Formula	Space group	Method	Result
K₂Lu₃Zn₆Ge₄	P3m1	r²SCAN	formation energy -0.41 eV per atom
Rb2PtP2	Cmcm	r²SCAN+rVV10	Fröhlich α_e 1.52; Fröhlich polaron binding energy for electrons 23.2 meV; Fröhlich coupling constant for holes 1.98; binding energy of the large hole polaron 33.4 meV; average LO phonon energy 15 meV; static dielectric constant ε_0 in the Fröhlich polaron model 10.9
Th2AsS	P63/mmc	r²SCAN	formation energy -1.74 eV per atom
VMo₂Re	Fm3̄m	r²SCAN	calculated energy band gap 0.00 eV
rhombohedral calcium uranate	-	r²SCAN	calculated minimum vertical gap between the valence and conduction bands 2.76 eV
Ba₂B₃S₆Br	P1̄	HSE	formation energy -1.24 eV per atom
NbSeCl	P63mc	r²SCAN+D4	total magnetic moment per atom 0.00 μB per atom
Cs₃NiGe₄	Pmmn	r²SCAN+rVV10	formation energy -0.20 eV per atom
ScI₃Cl₆	R3̄	r²SCAN+rVV10	compression modulus 18 GPa
LaTiNbO₆	R3	r²SCAN	formation energy -3.28 eV per atom
Ba₂Sc₂O₅	Pbam	r²SCAN	atomic volume 15.7 Å³ per atom
CaN2	I4/mmm	GGA-PBEsol	line resistivity at 8 nm linewidth and 300 K (square cross-section) 14.2 μΩ·cm; electron–phonon resistivity ρ_e-ph at room temperature times mass density 44.8 μΩ cm g/cm³